Calculations on ordered Mg0.5Cd0.5S (R3m, No. 160) with PET-OMat-S (machine-learned potential) yield a heat of formation of -1.03 eV/atom.
With PBE+D3(BJ), we obtain for NbSSe5TaW (Cm, No. 8) a heat of formation of -0.81 eV/atom.
Calculations on AsNbP (C2/m, No. 12) with DFT-PBEsol yield a heat of formation of -0.69 eV/atom.
Calculations on Ge2Pd3PtSi2 (Pm, No. 6) with DFT-PBEsol yield a heat of formation of -0.58 eV/atom.
With DFT-PBEsol, we obtain for AlGaO3 (Pm) a heat of formation of -2.46 eV/atom.
With DFT-r2SCAN, we obtain for AlO6PbScSn (R3, No. 146) a heat of formation of -2.52 eV/atom.
With MACE-MPA-0 (machine-learned potential), we obtain for NbO2 (C2/m) a heat of formation of -2.58 eV/atom. Experiment gives NbO2 (I41/a) a formation enthalpy of -189.7 kcal/mol (298 K).
With DFT-PBE, we obtain for the titanium oxide TiO2 (P3121, No. 152) a heat of formation of -3.02 eV/atom. Experiment gives TiO2 (phase not stated) a formation enthalpy of -944.7 kJ/mol (298 K).
With DFT-PBE, we obtain for HfSiTe4 (Cmc21, No. 36) a heat of formation of -0.43 eV/atom.
With DFT-r2SCAN, we obtain for 2-MnP4 (remark: doubtful: it includes the strain energy of another functional's geometry) a heat of formation of -0.35 eV/atom.
Calculations on Ag2CoSn (P4/nmm) with optB88-vdW (remark: doubtful: it includes the strain energy of another functional's geometry) yield a heat of formation of 0.12 eV/atom.
With DFT-PBEsol, we obtain for Hf3TiO8 (I-42m) a heat of formation of -3.52 eV/atom.
With revPBE, we obtain for ordered Si0.25Ge0.75O2 (C2, No. 5) (remark: doubtful: it includes the strain energy of another functional's geometry) a heat of formation of -1.72 eV/atom.
With LAK, we obtain for rutile-type O2Ru a heat of formation of -1.36 eV/atom. When it is measured, the formation enthalpy is -72.8 kcal/mol, or -1.05 eV/atom (298 K).
Calculations on ordered Sn0.75Si0.25O2 (P2, No. 3) with DFT-PBE (remark: doubtful: it includes the strain energy of another functional's geometry) yield a heat of formation of -1.82 eV/atom.
Calculations on ordered GaP0.4As0.6 (R3m, No. 160) with PBE+D3 (remark: doubtful: it includes the strain energy of another functional's geometry) yield a heat of formation of -0.39 eV/atom.